First-principles data

| compound | case | functional | remark | segregation energy relative to the equivalent site in bulk CuAl2 (negative if bound), most stable site [eV] |
|---|---|---|---|---|
| P on the Al site at the (101)[010] symmetric tilt grain boundary of θ-CuAl2 | 1.08 solutes per nm² of boundary | r2SCAN meta-GGA | not checked against measurements; a lower structure of the clean boundary exists | -0.25 |